Calculated properties

rVV10 run on NiMgP in P6_3/mmc, No. 194, P-site Se, 1 in every 8 substituted (remark: doubtful: it includes the strain energy of another functional's geometry) finished: substitution energy = 0.2 eV
SevenNet-0 (machine-learned potential) run on ZnRuMnV in F-43m, No. 216, Ru-site Ni, 1 in every 8 substituted finished: substitution energy = 0.0 eV
HSE06+D3(BJ) run on SnHfS2Te2 in P3m1, No. 156, Te-site Cl (site 4 of 4), 1 in every 12 substituted (remark: doubtful: it includes the strain energy of another functional's geometry) finished: substitution energy = -1.0 eV
MACE-MPA-0 (machine-learned potential) run on stannite SnZnCu2Se4, Cu-site Li, 1 in every 10 substituted finished: substitution energy = -1.7 eV
DFT (PBEsol) run on paramelaconite (Cu4O3), Cu-site Li (4-fold site), 1 in every 16 substituted (remark: doubtful: it relaxed to a cell whose proportions differ from the given one's by over 8%) finished: substitution energy = -2.4 eV
N12 run on Ti2Sn3SSe9 in P1, P substituting for Se (site 6 of 9), 1 in 18 (remark: doubtful: it includes the strain energy of another functional's geometry) finished: substitution energy = 1.6 eV
WC run on ordered LaP0.75Sb0.25 in Pmmm, No. 47, P-site C (site 2 of 2), 1 in every 12 substituted (remark: doubtful: it includes the strain energy of another functional's geometry) finished: substitution energy = 4.8 eV
optPBE-vdW run on WCaO4 in I4_1/a, No. 88, Ca-site Te, 1 in every 8 substituted (remark: doubtful: it includes the strain energy of another functional's geometry) finished: substitution energy = 9.0 eV
PET-OMat-S (machine-learned potential) run on TlTi2C in P6_3/mmc, No. 194, C-site N, 1 in every 8 substituted finished: substitution energy = -1.7 eV
r²SCAN+D3(BJ)-ATM run on ZrSSe in Pm, No. 6, Zr-site Nb (next to 4 S and 2 Se), 1 in every 8 substituted (remark: doubtful) finished: substitution energy = 2.3 eV
optB86b-vdW run on CrMoWC3 in P-6, No. 174, Cr-site Ni, 1 in every 6 substituted (remark: doubtful: it includes the strain energy of another functional's geometry) finished: substitution energy = 2.8 eV
PET-OMat-S+D3(BJ) (machine-learned potential) run on ordered AlTeCl0.5I0.5 in Cm, No. 8, Al-site Si (next to 1 Cl), 1 in every 12 substituted finished: substitution energy = 1.8 eV
MACE-MPA-0 (machine-learned potential) run on δ-Sb2Te, Te-site I (6-fold site), 1 in every 12 substituted (remark: doubtful: it includes the strain energy of another functional's geometry) finished: substitution energy = 0.1 eV
DFT (PBEsol) run on AgHg2AlTe4 in I-42m, Zn substituting for Hg, 1 in 8 finished: substitution energy = -0.5 eV
optB86b-vdW run on Nb5Si3 in Fmmm, No. 69, Nb-site Y (site 3 of 3), 1 in every 20 substituted (remark: doubtful: it includes the strain energy of another functional's geometry) finished: substitution energy = 0.6 eV
r²SCAN-L run on ordered GaTe0.375Se0.5S0.125 in P1, No. 1, Te-site Br (site 1 of 3), 1 in every 6 substituted (remark: doubtful: it includes the strain energy of another functional's geometry) finished: substitution energy = 0.5 eV
r2SCAN meta-GGA run on chalcopyrite AlAgTe2, Ag-site Cr, 1 in every 8 substituted finished: substitution energy = 0.5 eV
optB86b-vdW run on AlTi in Pmma, No. 51, Ti-site Mo (next to 6 Al and 6 Ti), 1 in every 16 substituted (remark: doubtful: it includes the strain energy of another functional's geometry) finished: substitution energy = 0.1 eV
rMS-RPBEl run on Ta2Se in P4/nmm, No. 129, Ta-site W (14-fold site), 1 in every 16 substituted (remark: doubtful: it includes the strain energy of another functional's geometry) finished: substitution energy = 0.4 eV
r²SCAN+D3(BJ) run on Mo3S4 in R-3, Br substituting for S (3-fold site), 1 in 16 finished: substitution energy = -0.2 eV
r2SCAN meta-GGA run on Cd4Mg2S3Se3 in P2/m, No. 10, Se-site As (next to 2 Cd and 4 Mg), 1 in every 6 substituted finished: substitution energy = 2.4 eV
DFT (PBEsol) run on Ag2ScMgF7 in Imm2, No. 44, F-site Cl (site 1 of 6), 1 in every 28 substituted finished: substitution energy = 1.8 eV
MACE-MPA-0 (machine-learned potential) run on AlV4C2 in Cmcm, No. 63, C-site B, 1 in every 12 substituted finished: substitution energy = 0.7 eV
DFT (PBEsol) run on delafossite InAgO2, Ag-site Li, 1 in every 7 substituted finished: substitution energy = -2.4 eV
DFT (PBEsol) run on CdSbP in C2, No. 5, Sb-site Te, 1 in every 8 substituted finished: substitution energy = 0.2 eV
SOGGA11 run on rock-salt TiC in Fm-3m, No. 225, Ti-site Ce, 1 in every 16 substituted finished: substitution energy = 3.7 eV
r²SCAN+SOC run on Zn2Ta3N in P4_132, No. 213, Ta-site Hf, 1 in every 12 substituted finished: substitution energy = -0.2 eV
DFT (PBEsol) run on VTi4Ge3 in C2/c, No. 15, vanadium-site Mn, 1 in every 4 substituted finished: substitution energy = 0.3 eV
r²SCAN+SOC run on K2InBiBr6 in R3, Cd substituting for In, 1 in 4 (remark: doubtful) finished: substitution energy = 0.3 eV
PET-OMAD-S (machine-learned potential) run on orthorhombic WB, W-site Ag, 1 in every 14 substituted finished: substitution energy = 2.9 eV
PET-MAD-S 1.6 (machine-learned potential) run on W3TaSe6Te2 in P3m1, No. 156, Te-site Sb (next to 3 Ta), 1 in every 6 substituted (remark: doubtful: it includes the strain energy of another functional's geometry) finished: substitution energy = 0.8 eV
r2SCAN meta-GGA run on K3ZnF6 in I4/m, Cs substituting for K (8-fold site), 1 in 9 finished: substitution energy = 0.0 eV